{"formula": "TaTiCN", "sg": "P3m1, no. 156", "xc": "optB88-vdW", "remark": "doubtful", "mean Fermi velocity [10⁵ m/s]": 3.840}
{"formula": "hexagonal NiS", "observed": "formation enthalpy = -92.8 kJ/mol (NiAs type, 298 K)", "xc": "SCAN", "formation energy [eV/atom]": -0.4}
{"formula": "Hf4Al2CN", "sg": "P-3m1, no. 164", "xc": "SevenNet-l3i5 (machine-learned potential)", "formation energy [eV/atom]": -0.9}
{"formula": "Au2CuIn", "sg": "Pmm2", "case": "on the lattice of Au2AgIn", "xc": "revTPSS", "density of states within about 0.2 eV of the Fermi level [states/eV per atom]": 0.290, "mean Fermi velocity [10⁵ m/s]": 10.52}
{"formula": "TaWS4", "case": "2D form, biaxial strain ε_∥ = +1.5%", "xc": "PBEsol", "remark": "without LO-TO splitting", "highest zone-center phonon frequency [cm-1]": 395}
{"formula": "Ge2SSe", "case": "sheet", "xc": "PBE", "remark": "doubtful", "lattice constant b [Å]": 4.393}
{"formula": "NbV3Si4", "sg": "Pmmm, no. 47", "xc": "LDA", "density of states within about 0.2 eV of the Fermi level [states/eV per atom]": 0.697}
{"formula": "MgCdZn2S4", "sg": "P3m1, no. 156", "xc": "LDA", "hole mass (harmonic mean over directions) [m_e]": 0.605}
{"formula": "TlIn3SbBi3", "sg": "Amm2, no. 38", "xc": "r²SCAN", "density of states within about 0.2 eV of the Fermi level [states/eV per atom]": 0.302}
{"formula": "beta-CoGa", "xc": "r²SCAN", "density of states within about 0.2 eV of the Fermi level [states/eV per atom]": 0.511, "mean Fermi velocity [10⁵ m/s]": 2.826}
{"formula": "hexagonal CdTe", "case": "wurtzite starting geometry", "observed": "CdTe (cubic, F-43m): Debye temperature = 162 K (300 K); CdTe (zincblende, F-43m): Poisson's ratio = 0.41, longitudinal speed of sound = 3.4 km/s (300 K), transverse speed of sound = 1.7 km/s (300 K)", "xc": "MACE-MPA-0 (machine-learned potential)", "elastic constant C44 [GPa]": 9.92, "Poisson's ratio (Hill average)": 0.342, "longitudinal speed of sound in a polycrystal [km/s]": 3.002, "transverse speed of sound in a polycrystal [km/s]": 1.472, "elastic Debye temperature [K]": 147.9}
{"formula": "Ag8Cu3Co2O10", "sg": "Cm, no. 8", "xc": "r²SCAN", "computed gap between filled and empty bands at the mesh's k-points, which can be wider than the band gap (0 if under 0.1 eV) [eV]": 0.00}
{"formula": "CrVBi2", "sg": "P-3m1, no. 164", "case": "+1.6% biaxial strain parallel to (0001), zero out-of-plane strain", "xc": "PBEsol", "mean distance to the nearest neighbour [Å]": 2.821, "shortest distance from Bi to its first shell of neighbours [Å]": 2.816, "longest distance from Bi to its first shell of neighbours [Å]": 2.838}
{"formula": "SnSi7C8", "sg": "P3m1, no. 156", "case": "+1.6% biaxial strain parallel to (0001), zero out-of-plane strain", "xc": "GFN1-xTB (tight binding)", "energy relative to the unstrained cell [meV/atom]": 9.281, "mean in-plane stress, positive in tension [GPa]": 7.778}
{"formula": "BiFe2SbO6", "sg": "Cm, no. 8", "xc": "PW91", "net magnetic moment [μB/atom]": 1.0}
{"formula": "Sn2SiGeO8", "sg": "I-4, no. 82", "xc": "HSE06@PBE", "computed smallest direct gap [eV]": 3.401}